First-principles data

[GGA-PBEsol] AlFe3H in Pm-3m, spins alternating (111) planes: volume per atom = 9.4 Å³/atom
[HSE] S4SnZr, two-dimensional (2D) nanosheet: electron affinity = 6.11 eV